DFT (r2SCAN) run on Zr4ZnIn (C2/m) finished: volume = 21.4 Å³/atom
r2SCAN+D3(BJ) run on Sn6ZrHfS16 (Cm) finished: volume = 22.9 Å³/atom
DFT (PBEsol) run on ZnTi2N (P6_3/mmc) finished: volume = 12.8 Å³/atom
DFT (r2SCAN) run on Zn2MgSrGe2 (P-3m1) finished: volume = 20.8 Å³/atom